- Al2BiSb2 (Pmn21): r²SCAN average volume per atom 31.4 Å^3/atom
- AlSiAsO5 (No. 12): r²SCAN average volume per atom 13.4 Å^3/atom
- YSi3O2 (P-3m1): r²SCAN average volume per atom 16.4 Å^3/atom
- Li16Cu5Ge5Te3 (No. 160): r²SCAN average volume per atom 15.9 Å^3/atom